Calculated properties

Crystal; Space group; Case; Functional; Remark; Result
polar orthorhombic (Pca21) Hf0.5Zr0.5O2 with Sr on 6.25% of the cation sites and compensating vacancies on 3.12% of the O sites; -; clamped to the polar phase's (001) plane at 0% biaxial strain, in its own lowest orientation, one quasi-random Hf15Zr15Sr2O62 cell; DFT (LDA); not checked against measurements; "short lattice constant of the pseudocubic cell 5.002 Å; intermediate pseudocubic lattice constant 5.063 Å; longest cell edge in the pseudocubic setting 5.219 Å"
gaseous Si(CF3)Cl3; -; name: trichloro(trifluoromethyl)silane; binary-encounter-Bethe (BEB) theory on G0W0 levels//ωB97X-D3(BJ); this method missed its lab check; peak electron-impact TICS 16.4 Å²
amorphous oxide of Ga and Zn in the atomic ratio 1:5; -; O atom (bonded to 4 Zn at 1.94 to 2.07 Å), defect-free, quenched sample 4; DFT-r2SCAN; "such values missed their lab check; a learned potential made the glass"; "¹⁷O quadrupolar coupling constant C_Q -1.60 MHz; quadrupole asymmetry parameter η 0.31"
O3 adsorbed on GaN(10-10), with one F on each top Ga and one H on each top N; -; coverage 1.01 per nm², intact; RPBE-D3//r2SCAN+rVV10; not checked against measurements; adsorption energy, negative when adsorption is favourable -0.33 eV
the reaction RhO(CH2CHCH2)* → RhO* + CH2CHCH2* on Rh(100); -; -; r2SCAN+rVV10//rev-vdW-DF2; the same calculation in rev-vdW-DF2 missed its lab check; transition-state energy relative to the adsorbed reactant 0.34 eV
Ge(111) covered by 1 ML H (one per top Ge atom); -; "etch step (*Ge)2GeCl2 + Cl(g) → (*Ge)GeCl3 + *Ge• (Cl• breaking the Ge-Ge back bond; once the site has reacted with 1 HCl), 1.25 nm² cell"; HSE06-D3(BJ)//r2SCAN+rVV10; "this method missed its lab check on barriers; a barrierless path may exist; its electronic state is in doubt; semilocal DFT tends to lower or remove radicals' barriers"; "activation energy referenced to the starting configuration of the path -0.04 eV; reverse activation barrier, Ea,rev 0.11 eV; overall barrier (largest rise from any state to a later one) 0.00 eV"
surface reaction NH3_ads → NH2_ads + H_ads on Ti5Si3(0001), Si/Ti termination; -; -; harmonic transition-state theory on RPBE//rev-vdW-DF2; the program warned about an electronic state; "log10 of the forward rate constant in s⁻¹ at 200 °C 4.5; log10 of the forward rate constant in s⁻¹ at 300 °C 5.9; log10 of the forward rate constant in s⁻¹ at 400 °C 6.9; log10 of the reverse reaction rate per site in s⁻¹ at unit coverages and 300 °C -6.3; log10 of the reactive sticking coefficient at 300 °C -3.2"
amorphous InGaZnO4; -; "In atom (bonded to 6 O; 2.69 Å from the defect) at interstitial H (charge +1; as a hydroxyl; nearest metals Ga at 2.6 Å, In at 2.7 Å, In at 2.7 Å, Ga at 3.0 Å and Zn at 3.4 Å)"; HSE06 on r2SCAN geometries; "such values missed their lab check, which had only other elements; a learned potential made the glass; includes a lasting rearrangement of the glass"; ¹¹⁵In quadrupole coupling C_Q (eQV_zz/h) -262 MHz
pristine Al(111); -; Si atom (bonded to 4 O) of intact adsorbed Si(OEt)4, coverage 0.91 per nm²; r2SCAN on r2SCAN+rVV10 geometries; the hole is probably overscreened in this small cell; "Bader charge of Si with the core hole (hole charge included) 3.34 e; number of electrons gained by the adsorbate on core-hole formation from Bader analysis, which overestimates the charge transfer 0.41"
amorphous mixed oxide of indium, gallium and zinc in the atomic proportions 3:2:1; -; "O atom (bonded to 3 Ga; 2.68 Å from the defect) at an O vacancy with one H 6.8 Å away (charge +1; as H on metal; the missing O was bonded to 2 In, 1 Ga and 1 Zn; the metals nearest to the vacant site are Zn at 1.9 Å, In at 1.9 Å, Ga at 2.3 Å, In at 2.5 Å and In at 3.4 Å)"; HSE06 on r2SCAN geometries; "such values missed their lab check; a learned potential made the glass; includes a lasting rearrangement of the glass"; ¹⁷O quadrupolar coupling constant C_Q 5.64 MHz
amorphous mixed oxide of indium, gallium and zinc in the atomic proportions 2:1:2; -; "O atom (bonded to 2 Ga and 1 Zn; 3.17 Å from the defect) at interstitial H (charge -1; as H on metal; nearest metals Zn at 1.7 Å, Ga at 2.0 Å, Zn at 2.0 Å, Ga at 3.1 Å and Zn at 3.2 Å)"; DFT-r2SCAN; "not checked against measurements; a learned potential made the glass; usually not the lowest form at this charge; without the cell's charged background, about 0.2 eV higher per unit of positive charge; with the core hole its sign may differ"; "initial-state oxygen 1s core-electron binding energy minus its mean value in the film without defects -0.09 eV; initial-state chemical shift of the O 1s XPS binding energy from the same atom's defect-free value 0.04 eV"
2H-MoS2; P6_3/mmc; C(S)–C(S) pair, 2H polytype, at the measured lattice, charge -2, D3h symmetry, local vibrational mode: the 3rd highest of 4, shared by the defect's C and C, 2-fold degenerate; DFT-HSE06; -; wave number within the harmonic approximation 708 cm⁻¹
hydroxylated monoclinic ZrO2 (-111) facet with 4.5 μ-OH groups per nm²; -; "C atom (bonded to 3 H and N; C-N 1.45 Å; one of 9 alike) of intact adsorbed Ta(NMe2)5, coverage 0.75 per nm²"; PBEsol ΔSCF on r2SCAN+rVV10 geometries; "not checked against measurements; at best metastable, as a reacted form is lower; a bond of the surface opens"; C 1s XPS binding-energy shift relative to C bonded to 3 H and N in gas-phase pentakis(dimethylamino)tantalum -1.07 eV
NiF2 surface with (110) orientation; -; reaction Ni* + 2 F* + SiI4(g) → Ni vacancy + NiFI(g) + SiFI3(g) at a top Ni atom (originally bonded to 5 F), 1.20 nm² cell; r2SCAN+rVV10; this method missed its lab check on which materials etch; overall energy of reaction per atom etched 4.29 eV
pristine Ni(111); -; ordered monolayer of the phosphonic acid C8H19O3P (R-PO(OH)2 → RPO3* + H2, R = octyl), 4.81 molecules per nm², 1 per cell; rev-vdW-DF2; "this kind of calculation missed its lab check; such changes were mostly too negative"; work function shift relative to the uncoated surface -1.24 eV
rutile TiO2; P42/mnm; Fe on Ti's site; DD-RSH-CAM; -; "nearest-neighbor Fe-O distance (charge state +3) 1.83 Å; displacement of Fe from the lattice site in charge state +3 0.46 Å; nearest-neighbor Fe-O distance (charge state +2) 1.90 Å; displacement of Fe from the lattice site in charge state +2 0.19 Å; nearest-neighbor Fe-O distance (charge state -1) 2.00 Å; displacement of Fe from the lattice site in charge state -1 0.00 Å"
reaction Mo(CH2CHCH2)Cp(CO)2* + O* → MoCp(CO)2* + CH2CH(CH2)O* on Mo(321); -; -; harmonic transition-state theory on RPBE//rev-vdW-DF2; "an adsorbate's ring lies on the surface, and has nearly left its metal; the path may rise further; the barrier may be far too high, as the path may not begin at the reactant's lowest pose; only an estimate, as no saddle converged"; "log10 of the forward reaction rate per site in s⁻¹ at unit coverages and 200 °C -3.6; log10 of the forward reaction rate per site in s⁻¹ at unit coverages and 300 °C -0.6; log10 of the forward reaction rate per site in s⁻¹ at unit coverages and 400 °C 1.5"
bare α-Al2O3(0001); -; ligand transfer O* + COF2 → O-COF* + F*, which hands F to a top Al atom (originally bonded to 3 O), 1.37 nm² cell; transition-state theory on r2SCAN+rVV10; "not checked against measurements; a barrierless path may exist; a higher saddle may lie on the way; the saddle covers only a later part of the step"; "log10 of the surface reaction rate constant in s⁻¹ at 150 °C, from the adsorbed state 9.3; log10 of the surface reaction rate constant in s⁻¹ at 250 °C, from the adsorbed state 9.9; log10 of the surface reaction rate constant in s⁻¹ at 350 °C, from the adsorbed state 10.3"
perovskite SrZrO3 supercell of 8 formula units with 2 Sr replaced by Na and 1 O removed; -; lowest arrangement found, stress-free, space group Pm; r2SCAN+rVV10; not checked against measurements; largest deviation of O from its ideal lattice site 0.69 Å
shorted capacitor of polar (Pca21) Hf0.5Zr0.5O2 (001) on Ti-ended TiN(111) and under Mo(110); -; 8 cation planes thick, ordered alloy, rock-salt TiN and bcc Mo strained to fit the film, abrupt single-domain model, polarization counted from cubic fluorite, polarized away from the top interface; r2SCAN+rVV10; "not checked against measurements; the film became distorted at an interface"; P⊥(mid-film)/P⊥(bulk) 80 %
ScAl; Pm-3m; Si migration by the vacancy mechanism, starting from Si on Sc's site and a vacancy of Sc, whose lowest pair has Si moved to Al's site; optB86b-vdW on r2SCAN geometries; "the same calculation in r2SCAN missed its lab check; the whole cell distorts, so it may depend on the cell's size; may not be converged with the cell's size"; activation energy for diffusion with a frozen-in vacancy concentration 0.79 eV
the reaction CCHCHCO* → CCHCHC* + O* on Ir(100); -; -; harmonic transition-state theory on r2SCAN+rVV10//rev-vdW-DF2; the same calculation in rev-vdW-DF2 missed its lab check on barriers; "log10 of the forward rate constant in s⁻¹ at 200 °C 1.7; log10 of the forward rate constant in s⁻¹ at 300 °C 3.6; log10 of the forward rate constant in s⁻¹ at 400 °C 4.9; log10 of the reverse reaction rate per site in s⁻¹ at unit coverages and 300 °C 3.0"
TiSi; Pnma; zirconium diffusion via vacancies, on Ti's site, paired with a vacancy of Ti, axes b < c < a; DFT-r2SCAN; "not checked against measurements; activation energies built on it missed their lab check"; "energy barrier for migration parallel to [010] 3.47 eV; upper bound on the barrier to 3D long-range migration, Em 3.99 eV; E_saddle,max (solute hops) − E_min (solute–vacancy pair) 3.18 eV"
β-Ga2O3; C2/m; Se(O), on the O site with 3 Ga neighbours at a mean 1.91 Å, net spin 1 μB at charge +1 and 0 μB at charge 0; DFT-HSE06; one charge is never the lowest (negative U); "offset ΔQ of the potential energy curve minima for charge states +1 and 0 2.77 amu^½ Å; peak atomic displacement for the +1/0 charge-state pair 0.21 Å"
oxygen interstitial (O_i) in amorphous Ga-Zn oxide with Ga:Zn = 2:1; -; at a site where it rests at charge 0 as a peroxide ion, with O bonded to Ga at 1.96 Å, Zn at 2.02 Å, and O bonded to Zn at 1.98 Å, Ga at 1.98 Å; HSE06 (relaxed in HSE06); "a learned potential made the glass; not checked against measurements, and a related check on crystals missed; one site in one model; includes a lasting rearrangement of the glass"; U_eff -0.84 eV
α-cristobalite SiO2(101) surface with 4.9 single silanol groups per nm²; -; loss peak (mostly the antisymmetric Si-O stretch of O bonded to two Si) in the infrared difference spectrum (after less before, reacting groups only, field normal to the surface, 20 cm-1 line width) of the step O-SiMe3* + SiH2(NEt2)2 → O-SiH2(NEt2)* + SiMe3(NEt2) (earlier: SiMe3(NMe2) binds at O-H and loses NMe2 as HNMe2), 1.6 nm² cell; r2SCAN+rVV10; "not checked against measurements; the product may have lower forms"; infrared (IR) absorption intensity lost per simulation cell, as for one line of the same height 310 km/mol
single adatom of In at a step of type A (square microfacet) on Ru(0001); -; -; transition-state theory on PBEsol; "the same calculation in r2SCAN+rVV10 missed its lab check on barriers; only a scale, as the barrier is under 3 kT"; rate constant k(400 °C) per path for descent of the step by hopping 5.7e+10 s⁻¹
Bi-segregated Cu(111)/wz-AlN(000-1) coincidence interface, N-terminated; -; one solute atom per 0.72 nm², matched at 13:9 surface cells, rotated by 13.9°, AlN strained by -2.2% and -2.2%; DFT-r2SCAN; "not checked against measurements; an idealized interface, with no sites tried inside the AlN; the cell's two interfaces act on each other across the thin layer; may depend strongly on the coverage; the fracture surfaces are metastable; the conductor would break within itself first; includes a transfer of charge that parted faces wouldn't have"; surface segregation energy E_seg^surf relative to substitution in bulk Cu, solute on the AlN fracture surface (negative if bound) -5.22 eV
alpha-quartz GeO2; P3_121; N(O)–Y(Ge) pair, charge +1, spin 1/2, about C1 symmetry, nucleus: O with 2 Ge at 1.75 Å, 2.81 Å from the atom with the most spin; r2SCAN on HSE06 geometries; a lower, rearranged state exists; "quadrupolar coupling constant χ of oxygen-17 -8.79 MHz; ∫(ρ↑ − ρ↓) dV over the atom's Voronoi cell 0.015 electrons"
GaAs; -; Cu(Ga)–O(As) pair, charge -1; DFT-r2SCAN; "such values missed their lab check; one k-point can split like atoms by about 0.3 eV"; "mean initial-state As 3d binding energy shift of 3 atoms at 3.1 Å from the defect centre, relative to the pristine crystal -0.72 eV; mean initial-state As 3d binding energy shift of 2 atoms at 4.0 Å from the defect centre, relative to the pristine crystal -0.14 eV; mean initial-state As 3d binding energy shift of 3 atoms at 5.0 Å from the defect centre, relative to the pristine crystal -0.14 eV"
m-HfO2; -; Sr(Hf)–Li(i) pair, charge -1, atom: Sr with 7 O at 2.28 to 2.51 Å, part of the defect; DFT-r2SCAN; -; QTAIM atomic charge of Sr in the ground state 1.58 e
amorphous In-Zn oxide (In:Zn = 1:2); -; "O atom (bonded to 1 In and 3 Zn; 3.12 Å from the defect) at an O vacancy holding two H (charge 0; as two H on metals; the missing O was bonded to 2 In and 1 Zn; nearest metals Zn at 1.8 Å, In at 1.9 Å, In at 2.4 Å, In at 3.1 Å and Zn at 3.6 Å)"; HSE06 on r2SCAN geometries; "such values missed their lab check; a learned potential made the glass"; ¹⁷O quadrupolar coupling constant C_Q -2.20 MHz